Benchmark for UIrGa (P-62m)

Net moment. Calculations give 0 μB/atom with r2SCAN. In the lab it is 0.333 μB (saturation moment per atom, Fe2P type, polycrystal, 4.2 K, spontaneous moment).

Band gap. Calculations give 0.00 eV with r2SCAN. In the lab it is 0 eV (ZrNiAl type, a metal, no gap).